ordered AgGaS0.5Te1.5 (C2), Sb substitutional on Te (Sb_{Te}) (site 1 of 2), 1 out of 12 by optPBE-vdW => total spin moment ms of the cell 0.996 μB, largest local magnetic moment (spin contribution) 0.193 μB
Mo2N3 (Cm), neutral C interstitial (C_{i}), cell size N_atoms = 30 by DFT-HSE06 (remark: doubtful) => total spin moment ms of the cell 0.250 μB, largest local magnetic moment (spin contribution) 0.224 μB
iodine monochloride (Cmcm), Te substitutional on I (Te_{I}), 1 out of 16 by optPBE-vdW => total spin moment ms of the cell 0.999 μB, largest local magnetic moment (spin contribution) 0.445 μB
potassium germyl (P21/m), Sb substitutional on Ge (Sb_{Ge}), 1 out of 6 by DFT-r2SCAN (remark: doubtful: two programs disagree under PBEsol) => total spin moment ms of the cell 1 μB
Li2MoOF5 (Cm), neutral F-site vacancy (V_{F}) (site 2 of 3), cell size N_atoms = 27 by DFT-r2SCAN => total spin moment ms of the cell 4 μB
Ba2RuAlO6 (R-3m), neutral Ru-on-Al antisite (Ru_{Al}) (site 2 of 2), cell size N_atoms = 40 by r²SCAN+D3(BJ) (remark: not the ground state) => total spin moment ms of the cell 11 μB, largest local magnetic moment (spin contribution) 1.681 μB
ordered WVS2.5Se1.5 (P3m1), Ta substitutional on W (Ta_{W}) (site 2 of 2), 1 out of 6 by HSE06+D3(BJ) => total spin moment ms of the cell 6.053 μB, largest local magnetic moment (spin contribution) 1.207 μB
copper metasilicate (Pmma), P substitutional on Cu (P_{Cu}), 1 out of 6 by rVV10 (remark: not the ground state) => total spin moment ms of the cell 4 μB, largest local magnetic moment (spin contribution) 0.633 μB
Ba5B4O10F2 (C2/c), Ge substitutional on B (Ge_{B}) (site 2 of 2), 1 out of 8 by DFT-PBEsol => total spin moment ms of the cell 1 μB, largest local magnetic moment (spin contribution) 0.146 μB
GdSeO3Cl (Pnma), P substituting for O (2-fold site), 1 in 12 by rMS-RPBEl => total spin moment ms of the cell 29 μB, largest local magnetic moment (spin contribution) 6.813 μB
ordered Sr0.8Ca0.2Te (I4/mmm), neutral Sr-site vacancy (V_{Sr}) (site 2 of 2), cell size N_atoms = 30 by r²SCAN+D3(BJ)-ATM (remark: doubtful: the moment doesn't fit the electron count, so bands are partly filled on this k-mesh) => total spin moment ms of the cell 1.517 μB, largest local magnetic moment (spin contribution) 0.595 μB
beta-zinc molybdate, Rh substitutional on Mo (Rh_{Mo}), 1 out of 4 by SCAN+rVV10 => total spin moment ms of the cell 3 μB, largest local magnetic moment (spin contribution) 1.235 μB